First-principles data

* C10H7F2N3O [P-1]: r2SCAN+rVV10 elastic constant C$_{24}$ 5.6 GPa, elastic constant C$_{25}$ -0.4 GPa, elastic constant C$_{26}$ -9.2 GPa, elastic constant C$_{34}$ 2.0 GPa, elastic constant C$_{35}$ 3.0 GPa, elastic constant C$_{36}$ 1.0 GPa
* ScF$_{3}$ (scandium fluoride) [P6/mmm, #191]: DFT-r2SCAN elastic constant C$_{11}$ 138 GPa, elastic constant C$_{12}$ 46.0 GPa, elastic constant C$_{13}$ 12.9 GPa, elastic constant C$_{33}$ 237 GPa, elastic constant C$_{44}$ 16.2 GPa
* AgPdCl$_{2}$F$_{4}$ [P$\bar{1}$, #2]: DFT-r2SCAN elastic constant C$_{45}$ -1.8 GPa, elastic constant C$_{46}$ -8.6 GPa, elastic constant C$_{56}$ 3.5 GPa
* intermetallic RhPd [R$\bar{3}$m, #166]: DFT-r2SCAN elastic constant C$_{11}$ 359 GPa, elastic constant C$_{12}$ 176 GPa, elastic constant C$_{13}$ 148 GPa, elastic constant C$_{33}$ 378 GPa, elastic constant C$_{44}$ 78.2 GPa, elastic constant C$_{14}$ 27.5 GPa
* intermetallic MgCu$_{2}$Au$_{2}$ [C2/m, #12]: DFT-r2SCAN elastic constant C$_{46}$ -2.0 GPa
* Pd$_{2}$CuSi$_{4}$ (palladium copper silicide) [R$\bar{3}$m, #166]: DFT-r2SCAN elastic constant C$_{11}$ 171 GPa, elastic constant C$_{12}$ 128 GPa, elastic constant C$_{13}$ 115 GPa, elastic constant C$_{33}$ 226 GPa, elastic constant C$_{44}$ 59.2 GPa, elastic constant C$_{14}$ 8.6 GPa
* Y6BiAs5 [C2/m]: r2SCAN+rVV10 elastic constant C$_{46}$ 19.4 GPa
* Zr$_{2}$NiSi$_{2}$ (zirconium nickel silicide) [C2/m, #12]: DFT-r2SCAN elastic constant C$_{46}$ 12.4 GPa
* SrHgO$_{2}$ (strontium mercury oxide) [R$\bar{3}$m, #166]: DFT-r2SCAN elastic constant C$_{11}$ 79.2 GPa, elastic constant C$_{12}$ 34.1 GPa, elastic constant C$_{13}$ 50.9 GPa, elastic constant C$_{33}$ 197 GPa, elastic constant C$_{44}$ 3.5 GPa, elastic constant C$_{14}$ -1.6 GPa
* Sr2FeGe2O7 [P21212]: r2SCAN+U elastic constant C$_{44}$ 21.5 GPa, elastic constant C$_{55}$ 29.0 GPa, elastic constant C$_{66}$ 37.9 GPa
* intermetallic Sr$_{3}$IrAu [C2/m, #12]: DFT-r2SCAN elastic constant C$_{46}$ -4.4 GPa
* intermetallic NiCuZn [C2/c, #15]: DFT-r2SCAN elastic constant C$_{11}$ 276 GPa, elastic constant C$_{12}$ 131 GPa, elastic constant C$_{13}$ 90.9 GPa, elastic constant C$_{22}$ 262 GPa, elastic constant C$_{23}$ 105 GPa, elastic constant C$_{33}$ 292 GPa
* C$_{10}$H$_{4}$N$_{2}$S$_{2}$ [P$\bar{1}$, #2]: r2SCAN+rVV10 elastic constant C$_{44}$ 9.5 GPa, elastic constant C$_{55}$ 5.1 GPa, elastic constant C$_{66}$ 3.3 GPa, elastic constant C$_{14}$ 0.1 GPa, elastic constant C$_{15}$ 0.1 GPa, elastic constant C$_{16}$ -0.6 GPa
* Y$_{2}$NiB$_{4}$O$_{10}$ [P2$_{1}$/c, #14]: r2SCAN+U elastic constant C$_{11}$ 371 GPa, elastic constant C$_{12}$ 120 GPa, elastic constant C$_{13}$ 121 GPa, elastic constant C$_{22}$ 343 GPa, elastic constant C$_{23}$ 132 GPa, elastic constant C$_{33}$ 420 GPa
* Ag$_{3}$Ti$_{3}$S$_{8}$ (silver titanium sulfide) [R$\bar{3}$m, #166]: DFT-r2SCAN (remark: elastically unstable) elastic constant C$_{11}$ 116 GPa, elastic constant C$_{12}$ 54.6 GPa, elastic constant C$_{13}$ 59.5 GPa, elastic constant C$_{33}$ 121 GPa, elastic constant C$_{44}$ -1.6 GPa, elastic constant C$_{14}$ 7.0 GPa
* Ba$_{4}$AgAuO$_{6}$ (barium silver gold oxide) [Cmcm, #63]: DFT-r2SCAN elastic constant C$_{44}$ 40.3 GPa, elastic constant C$_{55}$ 32.4 GPa, elastic constant C$_{66}$ 34.4 GPa